{"compound": "gaseous BCl2(OSiMe3)", "system": "name: dichloro(trimethylsiloxy)borane", "method": "binary-encounter-Bethe (BEB) theory on G0W0 levels//ωB97X-D3(BJ)", "remark": "not checked against measurements", "electron energy E_max at peak ionization cross section [eV]": 72}
{"compound": "amorphous InZnO_x (In/Zn = 1/2)", "system": "O atom (bonded to 1 In and 3 Zn; 3.25 Å from the defect) at an O vacancy (charge +2; the missing O was bonded to 1 In and 3 Zn; nearest metals Zn at 2.1 Å, Zn at 2.3 Å, In at 2.6 Å, Zn at 2.9 Å and Zn at 2.9 Å)", "method": "HSE06 on r2SCAN geometries", "remark": "such values missed their lab check; a learned potential made the glass", "¹⁷O quadrupolar coupling constant C_Q [MHz]": -1.96}
{"compound": "two-HF cleavage of the Si–C bond of Si(OH)F₂–CH₂SiH₃ in aqueous solution, a cluster model of either SiC or SiCO", "system": "associative route in 1 M pre-associated etchant with 3 extra explicit solvent waters", "method": "LC-ωPBE-D3(BJ)/SMD//B3LYP-D4", "remark": "this method missed its lab check; B3LYP-D4 and ωB97M-V disagree, so the saddle may be misplaced", "ΔG‡(25 °C, largest rise from reactants or any earlier minimum) [kJ/mol]": 142.0, "common logarithm of the transition-state theory (TST) rate per bond per second with 1 molar pre-associated etchant at 25 °C": -12.1}
{"compound": "a free-standing (111) film of 6 cation layers cut from polar orthorhombic (Pca21) HfO2", "system": "polar axis c, 1×2 cell, with 2 × (OH⁻ added on the positive face and H⁺ added on the negative face), doped with 2 Al for Hf and 1 O vacancy per 90 Å² cell, dopants in the outermost cation layer at the polarization's negative face", "method": "r2SCAN on r2SCAN+rVV10 geometries", "remark": "the same calculation in r2SCAN+rVV10 missed its lab check; includes a lasting rearrangement of the host", "energy of segregation from the centre of the film (negative if exothermic) [eV per Al]": -1.113}
{"compound": "O2 adsorbed on β-Si3N4(0001) with 6.0 Cl and 6.0 NH per nm²", "system": "coverage 0.67 per nm², intact", "method": "r2SCAN+rVV10", "remark": "not checked against measurements", "adsorption energy, negative when adsorption is favourable [eV]": -0.10}
{"compound": "ZnS", "space_group": "F-43m", "system": "Mg on Zn's site at the perfect screw dislocation, Burgers vector 1/2⟨110⟩, line along ⟨110⟩, core structure: shuffle set, in the middle of a six-membered ring, one defect per 15.2 Å of line", "method": "HSE06 on r2SCAN geometries", "remark": "not checked against measurements", "ground-state charge of the core-segregated defect with EF at the middle of the band gap [e]": 0.00, "ground-state charge of the defect in bulk material away from the dislocation, EF at the middle of the band gap [e]": 0.00}
{"compound": "ligand redistribution TiH₂I₂(g) + AlH₃(g) → TiH₃I(g) + AlH₂I(g)", "method": "collision-limit rate theory on r2SCAN-D4//ωB97X-D3(BJ)", "remark": "not checked against measurements; no saddle was found, and the real rate may be far lower; the pair may be trapped as a complex", "decadic logarithm of an upper limit on the reaction rate constant in cm³ per molecule per second at 100 °C in the high-pressure limit": -16.3, "decadic logarithm of an upper limit on the reaction rate constant in cm³ per molecule per second at 200 °C in the high-pressure limit": -14.6, "decadic logarithm of an upper limit on the reaction rate constant in cm³ per molecule per second at 300 °C in the high-pressure limit": -13.5, "decadic logarithm of an upper limit on the reaction rate constant in cm³ per molecule per second at 400 °C in the high-pressure limit": -12.8}
{"compound": "diamond-cubic Ge", "system": "nearest-neighbor Al_Ge–Hᵢ pair, at the measured lattice, charge 0, Cs symmetry, atom: the defect's H, with 1 Ge and 1 Al as neighbours", "method": "r2SCAN", "remark": "the cell may be too small", "maximum eigenvalue of the atom's 3×3 on-site Hessian block (all other atoms frozen) [eV/Å²]": 16.4, "self-force constant along the middle principal axis with the rest of the lattice frozen [eV/Å²]": 1.37, "on-site force constant along the softest direction (all other atoms fixed) [eV/Å²]": 0.37, "harmonic zero-point energy difference (H minus D) [meV]": 54}